formula; space group; method; remark; highest-frequency Γ mode without LO–TO splitting [cm⁻¹]
tetragonal HfPbGe2; P-4m2; PET-OMAD-S (machine-learned potential); without LO-TO splitting; 226